r2SCAN+rVV10 with HSE06 band edges gives a Pnma PdSi(111) contact to F-43m ZnTe(110) (remark: this method failed a lab check: a barrier's change between two metals on one substrate) an electron barrier height of 1.38 eV and a hole barrier height of 0.652 eV.

r²SCAN gives hexagonal Mo<sub>2</sub>GaN [No. 194] a theoretical density of 9.04 g/cm3, an E<sub>compound</sub> − E<sub>competing</sub> phases of 192 meV per atom, a cohesive energy of the solid of 4.93 eV atom⁻¹ and a density of states at the Fermi level of 0.82 per eV per atom.